compound  space group  method  result
C24H8O6  P21/c  r2SCAN+rVV10  mean Bader charge on carbon atoms 0.25 e; mean Bader charge on hydrogen atoms 0.12 e; mean Bader charge on oxygen atoms -1.18 e
CsRb3K4Br8  R-3m  HSE  theoretical band gap in the presence of spin-orbit coupling 5.38 eV
NbNiPd  Cmcm  r²SCAN  wavelength at the reflectance minimum 500 nm; reflectivity at the dip wavelength 55 %
NaBiTe2  R-3m  r2SCAN+rVV10  mean Bader charge on sodium atoms 0.85 e; mean Bader charge on bismuth atoms 0.89 e; mean Bader charge on tellurium atoms -0.87 e
CrUOSe2  C2/m  r²SCAN  orbital-resolved DOS at EF for Cr 3d (eV⁻¹ per Cr atom) 0.32; orbital-resolved DOS at EF for U 6d (eV⁻¹ per U atom) 0.12; orbital-resolved DOS at EF for U 5f (eV⁻¹ per U atom) 2.37; orbital-resolved DOS at EF for O 2p (eV⁻¹ per O atom) 0.061; orbital-resolved DOS at EF for Se 4p (eV⁻¹ per Se atom) 0.097
Ba2SrIn2  C2/m  r²SCAN  spectral width of the indefinite-permittivity range 0.00 eV; average imaginary part of the interband relative permittivity (800–2500 nm) 27
Mn3Rh4Al  Pmmm  r²SCAN  average atomic basin volume of manganese from Bader analysis 10.3 Å3; average atomic basin volume of rhodium from Bader analysis 18.4 Å3; average atomic basin volume of aluminum from Bader analysis 5.5 Å3
Y3Zr3IrTe2  P-62m  r²SCAN  reflectance at a wavelength of 450 nm 38 %; reflectance at a wavelength of 550 nm 46 %; reflectance at a wavelength of 633 nm 54 %; reflectance at a wavelength of 650 nm 55 %